r2SCAN gives Fe2Co5Ir (I4/mmm) a magnetisation of 2.02 T and a spin polarisation at Fermi level of -61 %.